Calculated properties

Q: What does r2SCAN+rVV10 give for the 180° DW on (010) in o-HfO$_2$ (Pca21) (Pbca-like wall (tetragonal pattern reversed, polar layers in register), -2% biaxial strain across the polar axis)?
A: The mean bond length of Hf (inside a domain) is 2.125 Å, the mean bond length of Hf (at the wall) is 2.124 Å and the mean bond length of Hf (at the moving wall's transition state) is 2.161 Å.